Computed values

compound, symmetry, method, average volume per atom [Å³/atom]
In₄AuAg₂, C2/m, LDA, 21.8